| formula | space group | functional | enthalpy of formation [eV atom⁻¹] |
|---|---|---|---|
| Sn2HfSiO8 | C2, no. 5 | vdW-DF | -2.19 |